{"compound": "clean α-Al2O3(0001)", "system": "reaction Al* + WF6(g) → [1 W in Al's place, with 3 F adsorbed]* + AlF3(g) at a top Al atom (originally bonded to 3 O), 1.37 nm² supercell", "method": "HSE06-D3(BJ)//r2SCAN+rVV10", "remark": "not checked against measurements; the new atom lies far from the old one's site", "conversion energy ΔE_conv [eV]": -3.76}
{"compound": "bare β-Ga2O3(010)", "system": "reaction Ga* + NbF5(g) → [1 Nb in Ga's place, with 2 F adsorbed]* + GaF3(g) at a top Ga atom (originally bonded to 3 O), 1.37 nm² cell", "method": "r2SCAN+rVV10", "remark": "not checked against measurements; the surface is metastable, as it has a lower form", "conversion energy ΔE_conv [eV]": -1.86}
{"compound": "adsorbate-free In2O3(111) (bixbyite)", "system": "reaction In* + SiF4(g) → [1 Si in In's place, with 1 F adsorbed]* + InF3(g) at a top In atom (originally bonded to 5 O), 1.78 nm² supercell", "method": "r2SCAN+rVV10", "remark": "not checked against measurements", "conversion energy ΔE_conv [eV]": 2.81}
{"compound": "bare (-111) surface of monoclinic HfO2", "system": "reaction Hf* + 2 Ga(CH3)3(g) → [2 Ga in Hf's place, with 2 CH3 adsorbed]* + Hf(CH3)4(g) at a top Hf atom (originally bonded to 6 O), 1.31 nm² supercell", "method": "ωB97M-V//r2SCAN+rVV10", "remark": "not checked against measurements", "conversion energy ΔE_conv [eV]": 3.20}
{"compound": "clean MgO(100)", "system": "reaction Mg* + WF6(g) → [1 W in Mg's place, with 4 F adsorbed]* + MgF2(g) at a top Mg atom (originally bonded to 5 O), 1.41 nm² supercell", "method": "HSE06-D3(BJ)//r2SCAN+rVV10", "remark": "not checked against measurements; the new atom lies far from the old one's site", "conversion energy ΔE_conv [eV]": -0.99}
{"compound": "adsorbate-free Y2O3(111) (bixbyite)", "system": "reaction Y* + SiCl4(g) → [1 Si in Y's place, with 1 Cl adsorbed]* + YCl3(g) at a top Y atom (originally bonded to 5 O), 1.94 nm² supercell", "method": "ωB97M-V//r2SCAN+rVV10", "remark": "not checked against measurements", "conversion energy ΔE_conv [eV]": -2.05}
{"compound": "amorphous SiO2 with 1.4 free OH per nm²", "system": "reaction Si* + 2 BCl3(g) → [2 B in Si's place, with 2 Cl adsorbed]* + SiCl4(g) at a top Si atom (originally bonded to 4 O), 1.45 nm² cell", "method": "rev-vdW-DF2//r2SCAN+rVV10", "remark": "not checked against measurements; a state may be metastable; one patch of a glass that a learned potential made; the site is in a strained three-membered ring; the surface is metastable, as it has a lower form", "conversion energy ΔE_conv [eV]": -2.90}
{"compound": "clean wurtzite ZnO(10-10) surface", "system": "reaction Zn* + TiCl4(g) → [1 Ti in Zn's place, with 2 Cl adsorbed]* + ZnCl2(g) at a top Zn atom (originally bonded to 3 O), 1.34 nm² supercell", "method": "ωB97M-V//r2SCAN+rVV10", "remark": "not checked against measurements", "conversion energy ΔE_conv [eV]": -2.93}